TM gives neutral In on the Sc site (InSc) in AlInSc (P-6m2) (supercell of 36 atoms) a DOS within ~0.4 eV of E_F of 0.446 states/eV per atom. SCAN predicts that neutral Mo on the Ir site (MoIr) in Cr4IrMo (F-43m) (supercell of 24 atoms) has a DOS within ~0.4 eV of E_F of 1.011 states/eV per atom. PET-OMat-S (machine-learned potential) gives LaPd4Sn2 (I4/mcm) a C11 of 133.1 GPa, a C12 of 100.3 GPa, a C13 of 98.96 GPa, a C33 of 153.1 GPa and a C44 of 33.14 GPa. SevenNet-l3i5 (machine-learned potential) predicts that GeLa2S5 (Pbam) has a bulk elastic modulus of 76 GPa. r2SCAN+D3(BJ) gives Cd4Te7Zn3 (Imm2) a calculated largest spacing between adjacent energy levels near the Fermi level of 1.294 eV and a calculated energy gap between occupied and unoccupied states of 1.294 eV. r2SCAN+D4 predicts that CaAuInGa (C2/m) (remark: doubtful: it includes the strain energy of another functional's geometry) has a formation energy of -0.62 eV/atom. WC gives Pd incorporated on the Cu sublattice (PdCu) (next to 4 Ag and 8 Cu) in AgCu3 (C2/m) (8.33% Pd doping) a DOS within ~0.4 eV of E_F of 0.299 states/eV per atom. HSE06 predicts that a (11-20) slab of La2MgO6V (R-3) (d_slab = 8.3 Å) has a calculated E_gap of 2.56 eV. PBEsol gives a neutral native O interstitial (O_i) in AgMgO6Se2 (C2/m) (supercell of 30 atoms) a DOS within ~0.4 eV of E_F of 0.201 states/eV per atom. SevenNet-0 (machine-learned potential) gives B4C2CoRh3Y2 (C222) a speed of sound (shear waves, polycrystal) of 2.244 km s⁻¹ and an elastic-constant Debye temperature T_D of 330.4 K. PBEsol gives a slab model of the (100) surface of NNiSiY (with a thickness of about 7 Å, orientation given in the ordered crystal's own axes) a lattice constant a of 3.601 Å, a unit-cell parameter b of 8.207 Å, a mean NN distance of 2.008 Å and a thickness between the outermost atoms of 5.774 Å. r2SCAN+SOC predicts that Ga incorporated on the Pt sublattice (GaPt) in Cu4LaPt (F-43m) (1/4 substitution) has a DOS within ~0.4 eV of E_F of 0.427 states/eV per atom.